Calculated properties

We ran r2SCAN on the (100) surface of Ba2CrO3F [P4/nmm] (3.9 Å film) and found that its E$_{vac}$ − E$_{CBM}$ is 1.04 eV. We ran HISS on a (001)-oriented film of TiRbSe$_2$ (approximately 8 Å thick, indexed in the ordered unit cell, with Te on the outermost Se sites) and found that its E$_{vac}$ − E$_{CBM}$ is 3.85 eV. When a (100)-oriented film of Rb$_2$PBr$_5$ (approximately 12 Å thick, indexed in the ordered unit cell, with Cl on the outermost Br sites) is calculated with LDA, the E$_{vac}$ − E$_{CBM}$ is 3.47 eV. We ran HSE12 on the (001) facet of monoclinic ordered Sn$_{0.5}$Ge$_{0.5}$O$_2$ [C2/m, no. 12] (thickness t = 22.3 Å) and found that its E$_{vac}$ − E$_{CBM}$ is 5.27 eV.